Calculated properties

formula	system	theory	remark	IR band intensity per simulation cell (electric field along the surface normal) [km/mol]
alpha-cristobalite SiO₂ (101) surface carrying 4.9 × 10¹⁴ single silanols/cm²	band of the Si-O stretch of O bonded to Al and Si (mixed with the Al-O stretch of O bonded to Al and Si; one mode per cell) at the reacting site after the step O-SiMe3* + AlCl3 → O-AlCl2* + SiMe3Cl (earlier: SiMe3(NMe2) binds at O-H and loses NMe2 as HNMe2), 1.6 nm² cell	GGA-PBEsol	not checked against measurements; the product may have lower forms	210
amorphous Si3N4 with 4.3 F and 4.3 NH per nm²	band of the antisymmetric Si-N stretch of NH bonded to two Si (one mode per cell), 1.2 nm² cell	rev-vdW-DF2	not checked against measurements; one small patch, and a learned potential made the glass	0.0
hydroxyl-covered (0001) face of alpha-Al₂O₃ with 15.3 bridged OH groups/nm²	band of the O-H stretch of OH bonded to two Al (3 modes per cell) at the reacting site after the step O-H* + (O)2MoF4* → (O)3MoF3* + HF (earlier: MoF6 binds at O-H and loses F as HF, then the grafted group loses F as HF to another O-H), 1.4 nm² cell	rev-vdW-DF2	not checked against measurements; the product may have lower forms	35
bare Si₀.₅Ge₀.₅(001)-2×1	band of the umbrella of SiH3 bonded to Si (one mode per cell) at the reacting site after the step SiH4(g) → SiH3* + H* (at the two atoms of one dimer (bare Si and bare Si)), 2.5 nm² cell	GGA-PBEsol	not checked against measurements; the product may have lower forms	110